First-principles data

Crystal & Space group & Method & Result \\
\hline
Ca2NiZn & Amm2 & DFT-r2SCAN & ε′(633 nm) -5.7; imaginary dielectric function ε$_2$(633 nm) 14 \\
intermetallic TiCu$_4$Zn & Pmmm, no. 47 & DFT-r2SCAN & number of 3d electrons per titanium atom in filled states 3.1; E$_F$-referenced center of mass of the occupied Ti 3d partial DOS -1.84 eV; number of 3d electrons per copper atom in filled states 9.7; E$_F$-referenced center of mass of the occupied Cu 3d partial DOS -3.36 eV; number of 3d electrons per zinc atom in filled states 10; E$_F$-referenced center of mass of the occupied Zn 3d partial DOS -7.71 eV \\
K2SrF6 & P-1 & DFT-r2SCAN & electron density-of-states effective mass 31 m_e; 300 K effective density of conduction-band states N$_C$ 4.4e+21 per cm³; effective mass (holes) 7.7 m_e; DOS effective mass m*$_{DOS}$ (holes) 20 m_e; effective density of states in the valence band at room temperature 2.2e+21 per cm³; VB1–VB2 splitting 0.01 eV \\
YPtP & P-6m2 & DFT-r2SCAN & free-carrier plasma frequency 4.24 eV; rms band velocity at the Fermi level 6.08 ×10⁵ m/s; ρλ 17.8 ×10⁻¹⁶ Ω m²; ω$_p$,min 4.14 eV; largest principal value of ω$_p$ 4.30 eV; resistivity–mean free path product along the best axis 16.2 ×10⁻¹⁶ Ω m² \\